We ran r2SCAN on Mg16GaAl12 (I-43m) and found that its G is 31 GPa and its tensile modulus is 78 GPa.